First-principles data

Formula & Space group & Method & Remark & Highest-frequency Γ mode without LO–TO splitting [cm-1] \\
\hline
Ba1 Cd1 O6 Se2 & R$\bar{3}$, no. 148 & DFT (PBEsol) & without LO-TO splitting & 769 \\